Simulation summary

CoFeIr2Zr2 [C2/m] by MACE-MPA-0 (machine-learned potential) -> energy of mixing from ZrIrCo and ZrIrFe in the Imma structure -4.620 meV/atom